First-principles data

Crystal; System; Functional; Remark; ε(+1/0) − E_VBM, a-InGaZnO4 [eV]
Ga vacancy containing extra H near the interface of amorphous SiO2 on amorphous InGaZnO4; distance from interface 1 into the amorphous InGaZnO4: 2.6 Å; TASK; "one site in one model; the glass itself may hold the carrier; the same calculation in HSE06 missed its lab check"; 0.54